trigonal VInSbF6 (P3), +2% biaxial strain in (0001), no Poisson relaxation
functional: LDA+U
largest spin moment on one atom: 2.618 μB